NiCu2 (P-3m1), (10-10) surface, 10.8 Å film | r2SCAN+rVV10 | density of states within about 0.2 eV of the Fermi level: 0.652 states/eV per atom
(100)-oriented Hf₂TiMoSi₂ surface (P2₁/m, No. 11), slab thickness = 13.8 Å | TASK | density of states within about 0.2 eV of the Fermi level: 0.451 states/eV per atom
RuPt₂Al₄ (R3̄m, No. 166) | HSE12s+SOC | density of states within about 0.2 eV of the Fermi level: 0.224 states/eV per atom
CaPd₂Sn, slab cut parallel to the (001) plane, ≈11-Å-thick layer with the outermost Ca substituted by Cd, indices in the ordered crystal's lattice basis | HSE | density of states within about 0.2 eV of the Fermi level: 0.386 states/eV per atom
RhAgP₂O₈ (P1̄, No. 2) | r²SCAN (remark: doubtful) | density of states within about 0.4 eV of the Fermi level: 0.335 states/eV per atom | spin polarisation near the Fermi level: -21.70 %
Cu₆InGa (P6̄m2, No. 187), Pd at the Cu position (site 1 of 2), 1 of 36 replaced | r²SCAN | substitution energy: -0.82 eV
FrAuSe (Cmcm, No. 63), Hg at the Au position, x_Hg = 12.5% | GGA-PBEsol (remark: doubtful) | computed widest gap near the Fermi level: 0.599 eV
(112̄0)-oriented BaRhBiO₆ surface (P312, No. 149), slab thickness = 5.4 Å | HSE | electron affinity: 5.64 eV